[r²SCAN+rVV10] hexagonal La₂O₃(0001) with no adsorbed species, reaction La(OCH3)2* + CH3OH(g) → La(OCH3)3* + H* (on O) at a top La atom (originally bonded to 6 O), 1.20 nm² slab cell (remark: not checked against measurements): reaction energy of the ligand's uptake = -1.53 eV
[HSE06 on r²SCAN geometries] 4H-SiC (P63mc) with Sn on 6.25% of the C sites (3.0×10²¹ cm⁻³), periodic array of neutral dopants, site beside 4 Si (hexagonal), at the undoped r2SCAN lattice, site symmetry 3m, no spin-orbit coupling (remark: not checked against measurements; another form is close in energy, and other methods may prefer it; the doped cell is a semimetal): shift of the valence band edge on doping (aligned at the host's cores) = -0.342 eV, spectral weight kept by the valence band edge = 70 %, share of the valence band edge on Sn = 0.5 %
[DFT-HSE06] monoclinic HfO₂ [P2₁/c, no. 14], Si(Hf)-N(O) associate, charge +2, spin 1/2, on the O site with 3 Hf at a mean 2.08 Å, about C1 symmetry, nucleus: O with 3 Hf at 2.04 to 2.12 Å, 2.61 Å from the atom with the most spin: net p spin on the atom (in its PAW sphere) = 0.016 electrons
[RPBE on r²SCAN geometries] NiAl [Pm-3m], Hf migration by the vacancy mechanism, on Al's site, paired with a vacancy of Al (remark: not checked against measurements): solute-vacancy binding energy (positive if they attract) = 0.41 eV
[PBEsol + defect scattering theory] ScSi [Cmcm, no. 63], Cᵢ (remark: not checked against measurements): residual resistivity in the dilute limit (averaged over directions) = 35.5 μΩ cm per at.%
[LAK + Boltzmann transport with a constant mean free path] Ni3Te2 [P21/m], r2SCAN structure, axes b < a < c (remark: not checked against measurements): transverse orbital magnetoresistance Δρ/ρ (averaged over three axes, with field times mean free path at 100 T nm) = 2.3 %, transverse orbital magnetoresistance Δρ/ρ (averaged over three axes, with field times mean free path at 1000 T nm) = 54 %, longitudinal orbital magnetoresistance Δρ/ρ (averaged over three axes, with field times mean free path at 100 T nm) = 1.3 %, longitudinal orbital magnetoresistance Δρ/ρ (averaged over three axes, with field times mean free path at 1000 T nm) = 26 %
[TASK on r²SCAN geometries] Hf-doped InGaZnO₄ (R3m, 6.25% of Zn sites, 7.7×10²⁰ cm⁻³), host crystal with unmixed Ga and Zn layers at its undoped r2SCAN lattice constants, regularly spaced neutral dopants, without spin-orbit effects (remark: the same calculation in HSE06 missed its lab check): computed change in the band gap (undoped host with as many electrons in jellium) = -0.039 eV, rise of the absorption edge (undoped host with as many electrons in jellium) = 1.337 eV, optical effective mass (undoped host with as many electrons in jellium) = 0.503 m_e, unscreened plasma energy (undoped host with as many electrons in jellium) = 2.05 eV
[optB88-vdW//r²SCAN+rVV10] a-WO₃ with 4.1 OH/nm² (W native oxide model), reaction Mo(CO)6 → Mo(CO)5* + CO, in-plane cell area 1.46 nm² (remark: not checked against measurements; one patch of a glass that a learned potential made): reaction energy (from the separated reactants to the adsorbed products) = 0.09 eV, reaction energy (from the separated reactants to the separated products) = 0.40 eV, desorption energy of the gaseous product = 0.31 eV
[RPBE] fcc Rh, Sn(Rh) (remark: the same calculation in PBEsol missed its lab check): isotropic principal value of the elastic dipole (positive if it expands the crystal) = 8.7 eV
[DFT-r2SCAN] wurtzite AlN co-doped with Mg (8.33% of cation sites) and Zr (8.33% of cation sites), (0001)-oriented film at -2% biaxial strain, single Al₄₀Mg₄Zr₄N₄₈ special quasirandom structure (remark: the same calculation in r2SCAN+rVV10 missed its lab check): electromechanical coupling kt² = 5.8 %
[DFT-r2SCAN] AlN in the flat-layer P6_3/mmc-type hexagonal structure (planarity imposed), 25% of cation sites occupied by B, zero pressure, one Al₃₆B₁₂N₄₈ SQS (remark: not checked against measurements): lattice constant a = 3.042 Å, lattice constant c = 4.727 Å
[DFT-HSE06] diamond (C), F(C), charge 0, spin 3/2, about C3v symmetry, nucleus: C with 4 C at 1.48 to 1.56 Å, 1.48 Å from the atom with the most spin, mean of 6 alike (remark: a state with opposed spins is lower; not HSE06's ground state): isotropic ¹³C hyperfine coupling a = -9.84 MHz, axial ¹³C hyperfine coupling b (A∥ = a + 2b) = 0.49 MHz, net spin on the atom (in its Voronoi cell) = -0.006 electrons, net s spin on the atom (in its PAW sphere) = -0.005 electrons, net p spin on the atom (in its PAW sphere) = -0.019 electrons